ωB97X-D3(BJ) run on gaseous SiF3OCH3 finished: magnitude of the dipole moment = 2.51 D
CCSD(T)//ωB97X-D3(BJ) run on gas-phase electron-impact dissociative ionization CHFClBr + e⁻ → Cl⁺ + CHFBr + 2e⁻ finished: thermochemical onset at 0 K = 16.32 eV
transition-state theory on r2SCAN+rVV10 run on α-cristobalite SiO2(101) surface with 4.9 single silanols/nm², etch step (*O)2SiF2 + H2S(g) → (*O)SiF2(SH) + *OH (H2S breaking the Si-O back bond; once the site has reacted with 1 HF), cell area 1.63 nm² (remark: this method missed its lab check on barriers; a higher saddle may lie on the way) finished: log10(r/s⁻¹) for barrier crossing per vacant site from the gas at 1 Torr and 25 °C = -19.6, log10(r/s⁻¹) for barrier crossing per vacant site from the gas at 1 Torr and 250 °C = -10.5, log10(r/s⁻¹) for barrier crossing per vacant site from the gas at 1 Torr and 600 °C = -5.5, base-10 logarithm of the first-order rate constant in s⁻¹ for reaction of the adsorbed reactant at 25 °C = -16.9, base-10 logarithm of the first-order rate constant in s⁻¹ for reaction of the adsorbed reactant at 250 °C = -4.8, base-10 logarithm of the first-order rate constant in s⁻¹ for reaction of the adsorbed reactant at 600 °C = 1.7
LAK on r2SCAN geometries run on a-InGaZnO4 at a low density of 5.53 g/cm³, Ga atom (bonded to 4 O; 3.66 Å from the defect) (the lower in coupling of 2 such) at an O vacancy holding one H (charge +1; as H on metal; the missing O was bonded to 3 Ga and 1 Zn; nearest metals Ga at 2.1 Å, Zn at 2.2 Å, Ga at 2.4 Å, Ga at 2.5 Å and Ga at 3.1 Å) (remark: such values missed their lab check; a learned potential made the glass; the structure isn't a minimum in HSE06) finished: ⁷¹Ga quadrupole coupling constant (C_Q) = -27.2 MHz
B3LYP-D4/C-PCM run on first intermediate in the aqueous cleavage of the Ge-O bond of Ge(OGeH3)(OH)2-OGeH3 (a cluster model of GeO2) by H2O2 (keeping its O-O bond), 3 further explicit waters, etchant at 1 mol/L, associative path; at this point: adduct finished: Ge-O bond distance (bond to the leaving group) = 1.780 angstrom
transition-state theory on ωB97M-V//PBE0-D3(BJ) run on gas-phase reaction Ni(acac)2 + H2 → NiH(acac) + Hacac, acac: acetylacetonato (remark: not checked against measurements; the saddle lies below the separated products; unsure, as CCSD(T) disagrees; spin-contaminated; a ground state's spin is unsure; the products need a change of spin; oxidative addition wasn't searched) finished: log10 of the pseudo-first-order rate constant in s⁻¹ at 100 Pa of co-reactant and 200 °C = -9.7, log10 of the pseudo-first-order rate constant in s⁻¹ at 100 Pa of co-reactant and 300 °C = -7.2, log10 of the pseudo-first-order rate constant in s⁻¹ at 100 Pa of co-reactant and 400 °C = -5.4
r2SCAN+rVV10 run on host Zn-O bond close to the interface of an amorphous Al2O3 film on amorphous InGaZn4O7, 0.2 Å into the amorphous Al2O3 from interface 1, total charge 0, reaction: among the atoms of Zn-O + HF, a step that breaks Zn-O, O-H, O-Al, Al-O, Al-O, Al-O, Al-O and F-H and forms Ga-O, O-Al, O-Al, O-Al, Al-O, Al-F, Al-O, Al-O, Al-O, Al-F, Al-O and O-H (remark: one path at one site in one model; an end point may not be fully relaxed; the path dips below its start; not checked against measurements) finished: formation energy of the initial state from the neutral site and gas-phase HF = 0.00 eV
HSE06 ΔSCF on r2SCAN geometries run on amorphous In-Zn oxide (In:Zn = 1:1), In atom (with a share of the trapped electrons; neighbours O at 2.06, 2.20, 2.43 and 2.46 Å; nearest metal Zn at 2.79 Å; 1.67 Å from the defect) at an O vacancy (charge 0; the missing O was bonded to 1 In and 3 Zn; nearest metals In at 1.7 Å, Zn at 1.7 Å, Zn at 1.7 Å, Zn at 2.6 Å and Zn at 3.3 Å) (remark: not checked against measurements; a learned potential made the glass) finished: XPS chemical shift ΔEb of the In 3d level relative to its mean in the defect-free film = -0.14 eV
r2SCAN+rVV10 run on a 4-atom Ta cluster on Cu(100), lowest form found, unreacted with the surface (remark: this method missed its lab check) finished: island binding energy per atom with respect to well-separated adatoms (> 0 if bound) = 1.84 eV, adatom detachment energy (one atom, final state an isolated adatom) = 2.77 eV, excess energy per atom relative to the bulk metal = 1.87 eV, energy released per atom on forming the adsorbed cluster from free gas-phase atoms (positive if exothermic) = 6.44 eV, fragmentation energy, N → 2 + 2 atoms, both fragments adsorbed = 3.04 eV
r2SCAN meta-GGA run on β-Ga2O3, Cr on the Ga site, at the Ga site with 6 O neighbors (average distance 2.00 Å), spin moment 1 μB in the +2 charge state and 2 μB in the +1 charge state, with the +2 charge state in a metastable structure (remark: may be a broken-symmetry spin state; one charge would lose its carrier to a band; this method missed its lab check) finished: charge-state transition level (+1/+2) referenced to the VBM = -0.25 eV, charge-state transition level (+1/+2) under the CBM = 3.27 eV
transition-state theory on r2SCAN+rVV10 run on a-Si3N4 with an areal density of 4.3 per nm² for NH2 and 4.3 per nm² for NH, reaction N-H* + MoCl5 → N-MoCl4* + HCl at a full inhibitor layer of butylamine (bound by BuNH2 → C4H11N*; 1.7 per nm²), lateral cell area 1.16 nm², under 10 Pa of gas (remark: not checked against measurements; an unconfirmed saddle; its edge-sharing tetrahedra may be unusually reactive; one patch of a glass that a learned potential made; the separated products may be too high; the slab has a lower form; with estimated vibrations) finished: common logarithm of the net per-site reaction rate in s⁻¹ at 250 °C, competition from other reactions ignored = 4.1, common logarithm of the net per-site reaction rate in s⁻¹ at 400 °C, competition from other reactions ignored = 4.1, common logarithm of the net per-site reaction rate in s⁻¹ at 550 °C, competition from other reactions ignored = 4.0
DFT-LDA run on antiparallel-stacked bilayer SnS2 (AbC CbA), compressed along the stacking direction at 1 GPa, stacking written bottom first, anions in caps (remark: not checked against measurements) finished: relative enthalpy H_rel (reference: AbC AcB stacking) = 138.53 meV per unit cell, vdW gap d_vdW (atomic plane to atomic plane) = 3.457 angstrom